Calculated properties

Calculations on Ga₃Hg₃Sb₂AsTe₃ (Cm, no. 8) with rev-vdW-DF2 (remark: doubtful: it includes the strain energy of another functional's geometry) yield an energy of formation of -0.1 eV/atom.
Calculations on In₂N (R3̄m, no. 166) with r2SCAN+D3(BJ) yield an energy of formation of 0.2 eV/atom.